Simulation summary

Compound, System, Theory, Average Born effective charge of Zn perpendicular to the c axis [e], "Z*_33(Zn), mean, with axis 3 along c [e]", Average Born effective charge of Mg perpendicular to the c axis [e], "Z*_33(Mg), mean, with axis 3 along c [e]", Average Born effective charge of O perpendicular to the c axis [e], "Z*_33(O), mean, with axis 3 along c [e]"
wz-ZnO with a cation-site Mg concentration of 50%, "(0001) growth plane, +2% biaxial strain, disorder represented by a single quasi-random Zn24Mg24O48 supercell", r2SCAN+rVV10, 2.00, 2.03, 1.87, 1.99, -1.94, -2.01